Simulation summary

rev-vdW-DF2 predicts that the reaction CH2CC* → CH2* + C2* on N-terminated ε-TaN(10-11) has a length of the breaking C-C bond at the TS of 2.32 angstrom, an absolute value of the transition-state imaginary frequency, frozen slab of 211 cm-1, a net adsorbate charge at the transition state from Bader analysis of -1.82 e and a zero-point energy correction to the forward activation energy of -0.08 eV.
rev-vdW-DF2 predicts that a RuO₂ adsorbate on Al-terminated RuAl(100) bearing 20.5 O atoms nm⁻² (slab cell with a surface area of 1.07 nm²) (remark: the surface itself rearranges; the layer rearranges into a higher form than its reference, and a lower one may exist; an adsorbed state may be short-lived; the layer has a lower arrangement that the search missed; may include a further rebuilding of the surface) has a Bader net charge Q_ads of -1.78 e, a ΔWF on adsorption of -0.32 eV and a largest harmonic frequency of the adsorbed species of 981 cm-1.
rev-vdW-DF2//r²SCAN+rVV10 gives the reaction O-H* + HfCp(NMe2)3 → O-Hf(C5H5)(NMe2)2* + HNMe2 (HfCp(NMe2)3 = (cyclopentadienyl)tris(dimethylamido)hafnium) at a full inhibitor layer of benzotriazole (bound by benzotriazole + OH* → C6H4N3* + H2O; 2.1 per nm²), less one molecule per cell, on amorphous SiO₂ with 4.1 OH/nm² (in-plane cell area 1.45 nm²) (remark: not checked against measurements; from a constrained structure, not a true saddle; one patch of a glass that a learned potential made; the reference layer relaxed to a lower form; the slab has a lower form) an energy of the transition state with respect to the separated reactants of -0.91 eV and a change in transition-state energy on inhibition, inhibited minus uninhibited, most favourable site on each surface of 0.55 eV.
detailed balance with unit sticking on rev-vdW-DF2 gives CH₃OH* on Al/Sc-terminated Al₃Sc(111) (remark: this method missed its lab check on binding energies) a log10 of the thermal desorption rate constant k_des in s⁻¹ at 200 °C of 6.8, a log10 of the thermal desorption rate constant k_des in s⁻¹ at 300 °C of 8.2 and a log10 of the thermal desorption rate constant k_des in s⁻¹ at 400 °C of 9.2.